We ran ωB97M-V//ωB97X-D3(BJ) on the gas-phase dissociation MoCl5(hmds)⁺ (rearranged) → MoCl4(hmds)⁺ + Cl (hmds: bis(trimethylsilyl)amido) (remark: not checked against measurements; the ion is at best metastable) and found that its energy change on dissociation at 0 K is 1.23 eV. When the gas-phase dissociation InBr3(C2H4)⁻ (in loosely held pieces) → InBr3⁻ + C2H4 is calculated with ωB97M-V//ωB97X-D3(BJ) (remark: not checked against measurements), the energy change on dissociation at 0 K is 0.13 eV. We ran ωB97M-V//ωB97X-D3(BJ) on the gas-phase dissociation NbCl5(NCMe)⁻ (in loosely held pieces) → NbCl4(NCMe) + Cl⁻ (NCMe: acetonitrile) (remark: not checked against measurements; the ion may have a lower form) and found that its energy change on dissociation at 0 K is 2.20 eV. We ran ωB97M-V//ωB97X-D3(BJ) on the gas-phase dissociation CrCp(CO)(NO)⁻ → CrCp(CO)⁻ + NO (remark: not checked against measurements; spin-contaminated; a structure keeps a stray imaginary mode) and found that its energy change on dissociation at 0 K is 2.49 eV. We ran ωB97M-V//ωB97X-D3(BJ) on the gas-phase dissociation Sn(OH)(dmap)⁺ → Sn(OH) + dmap⁺ (rearranged) (dmap: 1-dimethylamino-2-propoxo) (remark: not checked against measurements) and found that its energy change on dissociation at 0 K is 0.64 eV. When the gas-phase dissociation Cu(dmae)2⁻ (rearranged) → Cu(dmae) + dmae⁻ (dmae: 2-dimethylaminoethoxo) is calculated with ωB97M-V//ωB97X-D3(BJ) (remark: not checked against measurements), the energy change on dissociation at 0 K is 2.83 eV. We ran ωB97M-V//ωB97X-D3(BJ) on the gas-phase dissociation CoH(cod)⁻ → CoH⁻ + cod (cod: 1,5-cyclooctadiene) (remark: not checked against measurements; spin-contaminated; a ground state's spin is unsure) and found that its energy change on dissociation at 0 K is 1.42 eV. When the gas-phase dissociation NMe2⁺ (rearranged) → NMe + CH3⁺ (parent molecule: dimethylaminyl radical) is calculated with ωB97M-V//ωB97X-D3(BJ) (remark: not checked against measurements), the energy change on dissociation at 0 K is 7.06 eV. When the gas-phase dissociation Si(OMe)3(Me-amd)⁻ → Si(OMe)2(Me-amd) + OCH3⁻ (Me-amd: N,N'-dimethylacetamidinato) is calculated with ωB97M-V//ωB97X-D3(BJ) (remark: not checked against measurements; the ion is at best metastable; a dipole-bound anion wouldn't show in this basis), the energy change on dissociation at 0 K is 2.67 eV. We ran ωB97M-V//ωB97X-D3(BJ) on the gas-phase dissociation Nb(iPr)Cl4⁻ → Nb(iPr)Cl3 + Cl⁻ (remark: not checked against measurements) and found that its energy change on dissociation at 0 K is 2.34 eV. We ran ωB97M-V//ωB97X-D3(BJ) on the gas-phase dissociation WO2(OtBu)2⁺ → WO2(OtBu)⁺ + OtBu (remark: not checked against measurements) and found that its energy change on dissociation at 0 K is 3.74 eV. We ran ωB97M-V//ωB97X-D3(BJ) on the gas-phase dissociation P(NHMe)3⁺ → P(NHMe)2⁺ + NHMe (remark: not checked against measurements) and found that its energy change on dissociation at 0 K is 1.64 eV. We ran ωB97M-V//ωB97X-D3(BJ) on the gas-phase dissociation Se(NEtMe)2⁺ → Se(NEtMe) + NEtMe⁺ (rearranged) (remark: not checked against measurements; the ion is at best metastable) and found that its energy change on dissociation at 0 K is -0.18 eV. When the gas-phase dissociation BMe2(NiPr2)⁺ → BMe(NiPr2)⁺ + CH3 is calculated with ωB97M-V//ωB97X-D3(BJ) (remark: not checked against measurements), the energy change on dissociation at 0 K is 1.49 eV. We ran ωB97M-V//ωB97X-D3(BJ) on the gas-phase dissociation PH2(hmds)⁻ (in loosely held pieces) → PH2 + hmds⁻ (hmds: bis(trimethylsilyl)amido) (remark: not checked against measurements; the ion is at best metastable) and found that its energy change on dissociation at 0 K is 0.40 eV. We ran ωB97M-V//ωB97X-D3(BJ) on the gas-phase dissociation Sc(NH2)(NEtMe)2⁺ (rearranged) → Sc(NEtMe)2⁺ (rearranged) + NH2 (remark: not checked against measurements) and found that its energy change on dissociation at 0 K is 2.32 eV. When the gas-phase dissociation MoCl5(py)⁺ → MoCl5⁺ + pyridine (py: pyridine) is calculated with ωB97M-V//ωB97X-D3(BJ) (remark: not checked against measurements; far from the other functionals), the energy change on dissociation at 0 K is 1.85 eV. When Y(OAc)3⁻(g) → Y(OAc)2(g) + OAc⁻(g) is calculated with ωB97M-V//ωB97X-D3(BJ) (remark: not checked against measurements; the ion is at best metastable), the energy change on dissociation at 0 K is 2.69 eV. When the gas-phase dissociation WO2(OtBu)2⁻ → WO2(OtBu)⁻ + OtBu is calculated with ωB97M-V//ωB97X-D3(BJ) (remark: not checked against measurements), the energy change on dissociation at 0 K is 3.56 eV. When the gas-phase dissociation BMe2(dmp)⁺ → BMe(dmp)⁺ + CH3 (dmp: 3-dimethylaminopropyl) is calculated with ωB97M-V//ωB97X-D3(BJ) (remark: not checked against measurements), the energy change on dissociation at 0 K is 0.32 eV. When the gas-phase dissociation Sc(NMe2)2(OH)⁺ → Sc(NMe2)2⁺ + OH is calculated with ωB97M-V//ωB97X-D3(BJ) (remark: not checked against measurements), the energy change on dissociation at 0 K is 3.71 eV. We ran ωB97M-V//ωB97X-D3(BJ) on the gas-phase dissociation WCl5(OtBu)⁺ → WCl4(OtBu) + Cl⁺ (remark: not checked against measurements; the ion is at best metastable) and found that its energy change on dissociation at 0 K is 5.58 eV. We ran ωB97M-V//ωB97X-D3(BJ) on the gas-phase dissociation WCl5(OtBu)⁻ → WCl4(OtBu) + Cl⁻ (remark: not checked against measurements; far from the other functionals) and found that its energy change on dissociation at 0 K is 2.40 eV. We ran ωB97M-V//ωB97X-D3(BJ) on the gas-phase dissociation NbF5(PMe3)⁺ (in loosely held pieces) → NbF4(PMe3)⁺ + F (remark: not checked against measurements) and found that its energy change on dissociation at 0 K is 3.43 eV.